Calculated properties

Mn2SiGe3 [Amm2, no. 38] / PBEsol (remark: not the ground state) / alloy formation enthalpy from the I4/mmm parent compounds MnSi2 and MnGe2 28.64 meV per atom
MnSiGe [Fmm2, no. 42] / MS0 (remark: doubtful: it includes the strain energy of another functional's geometry) / alloy formation enthalpy from the I4/mmm parent compounds MnSi2 and MnGe2 34.06 meV per atom